Crystal	Case	Method	Remark	Bader charge q_mol of the molecule [e]	Bond length r of the molecule [Å]	Δr_max of the host atoms [Å]	Glass deformation energy E_def [eV]
Si-rich hydrogenated amorphous silicon nitride (a-SiN:H, 13 at.% H, Si52N56H16 supercell)	one H2 molecule, transition state with a closest contact of 1.55 Å between two H atoms, at the bottleneck of one cell, centered 1.35 Å from the nearest atom of the glass before insertion	r2SCAN+rVV10	the glass is a bond-switching model; what the saddle joins is unconfirmed; a lower path may be missing; the top is approximate, as no saddle converged	-0.06	0.736	0.52	0.57